First-principles data

compound; case; theory; remark; result
amorphous HfO₂ with 6.7 OH/nm²; "reaction C6H6N* + H2O → aniline + OH* at a full inhibitor layer of aniline (bound by aniline + OH* → C6H6N* + H2O; 4.2 per nm²), 1.19 nm² cell"; r2SCAN+rVV10; one patch of a glass that a learned potential made; O–Hf bond length of the newly formed bond in the product 2.21 Å
Cu(111) (clean surface); "reaction [C2H2N3]* + Ru(tmm)(CO)3 → [C2H2N3]Ru(tmm)(CO)2* + CO (Ru(tmm)(CO)3 = tricarbonyl(trimethylenemethane)ruthenium) at a full inhibitor layer of 1,2,4-triazole (bound by triazole → C2H2N3* + ½ H2; 5.4 per nm²), less one molecule per cell,, 1.48 nm² cell, gas at 10 Pa"; transition-state theory on rev-vdW-DF2//r2SCAN+rVV10; "not checked against measurements; with estimated vibrations"; "EA (Arrhenius) for volatile product desorption at 250 °C 0.25 eV; base-10 logarithm of the product desorption rate constant in s⁻¹ at 250 °C 12.1"
amorphous SiO₂ surface with 4.1 OH per nm², after Ru(cymene)(chd) adsorption via H transfer from O-H* to chd, giving O-Ru(cymene)(chd·H)*; H2 adsorbed, 1.45 nm² cell; r2SCAN+rVV10; "not checked against measurements; one patch of a glass that a learned potential made; the precursor's own reaction is doubtful; the slab has a lower form"; E_ads of the molecule (negative = bound) -0.14 eV
clean TiN(100); "reaction [C6H6O3P]* + Ru(tmm)(CO)3 → [C6H6O3P]Ru(tmm)(CO)2* + CO (Ru(tmm)(CO)3 = tricarbonyl(trimethylenemethane)ruthenium) at a full inhibitor layer of phenylphosphonic acid (bound by PhPO3H2 → PC6H6O3* + ½ H2; 4.5 per nm²), less one molecule per cell,, 1.78 nm² cell, gas at 10 Pa"; transition-state theory on optB88-vdW//r2SCAN+rVV10; "not checked against measurements; a higher saddle may lie on the way; with estimated vibrations"; "log10 of net reaction events per site per second at 150 °C, disregarding competing reactions -28.2; log10 of net reaction events per site per second at 250 °C, disregarding competing reactions -23.3; log10 of net reaction events per site per second at 350 °C, disregarding competing reactions -19.9"
ruthenium (0001) with 100% of its fcc hollows filled by adsorbed H; tetrakis(ethylmethylamido)hafnium adsorbed, 1.01 nm² cell; transition-state theory on optB88-vdW//r2SCAN+rVV10; "not checked against measurements; another reaction may be faster; crowded by its periodic images"; "Arrhenius parameter Ea of molecular desorption at 250 °C 1.33 eV; log10 of the rate coefficient for molecular desorption in s⁻¹ at 150 °C 3.4; log10 of the rate coefficient for molecular desorption in s⁻¹ at 250 °C 6.5; log10 of the rate coefficient for molecular desorption in s⁻¹ at 350 °C 8.5; log10 of the rate coefficient for molecular desorption in s⁻¹ at 450 °C 10.0"
bare W(110); "reaction [C4H9S]* + HfCp(OMe)3 → OMe* + [C4H9S]Hf(C5H5)(OMe)2 (HfCp(OMe)3 = (cyclopentadienyl)trimethoxohafnium) at a full inhibitor layer of butanethiol (bound by BuSH → C4H9S* + ½ H2; 6.1 per nm²), 1.48 nm² cell"; rev-vdW-DF2//r2SCAN+rVV10; "not checked against measurements; an inhibitor lifts off the surface, over an unknown barrier; from a constrained structure, not a true saddle"; "transition-state energy referenced to the reactants at infinite separation 6.76 eV; energy barrier with respect to the adsorbed state 7.14 eV"